Calculated properties

We ran rev-vdW-DF2 on the band of the twist of CH2 bonded to C and three Ru (one mode per cell) at the reacting site after the step ZnEt2 → ZnEt* + Et* on bare Ru(0001) (1.0 nm² cell) (remark: such values missed their lab check in r2SCAN+rVV10; the product may have lower forms) and found that its harmonic frequency is 1325 cm-1.

When the aqueous conversion of [Fe(C4H14N3)(OH)(H2O)3]³⁺ (octahedral, sextet, ligand bound by 2 amine N, protonated at amine N) to [Fe(C4H15N3)(OH)2(H2O)3]³⁺ (octahedral, sextet, ligand bound by 1 amine N, protonated at amine N ×2) (balanced by liquid water; ligand, in any protonation state: diethylenetriamine) is calculated with LC-ωPBE-D3(BJ)/SMD//B3LYP-D4 with no outer waters (remark: not checked against measurements), the standard ΔG at 25 °C is -1.9 kJ/mol.